[PBE0] ZrSc2PbO6 (space group #123): calculated band gap = 2.5 eV
[GGA-PBEsol] TaScSbP (space group #187), -1.2% uniaxial strain along [1-100]: calculated band gap = 0.0 eV
[r²SCAN] Sn3SiGe4 (space group #8), -0.5% biaxial strain in the (001) plane: calculated band gap = 0.0 eV
[HSE03] TaErP2Cl2 (space group #166), at 6 GPa: calculated band gap = 0.0 eV
[GGA-PBEsol] ZnSiO3 (space group #44), started as Cm: calculated band gap = 2.5 eV
[r²SCAN] Y10Ge3Si3 (space group #189), -2.25% uniaxial strain along [0001]: calculated band gap = 0.0 eV
[r²SCAN] CdBaAsF (space group #129), +2% uniaxial strain along [001]: calculated band gap = 1.4 eV
[GGA-PBE] Ti4Hf4Si5 (space group #65), +3% biaxial strain in the (001) plane: calculated band gap = 0.0 eV
[HSE06@PBE] orthorhombic Ba2SiO4 (space group Pnma), at 2 GPa: calculated band gap = 6.7 eV
[HSE] chalcopyrite AlCuS2: calculated band gap = 2.8 eV; vs experiment: band gap 3.5 eV (chalcopyrite, direct)
[r2SCAN+rVV10] Sr3Hf2RuO9 (space group P4/mmm), on the lattice of Sr3Ti2RuO9: calculated band gap = 0.0 eV
[AM05] SnGe2O6 (space group #21): calculated band gap = 2.3 eV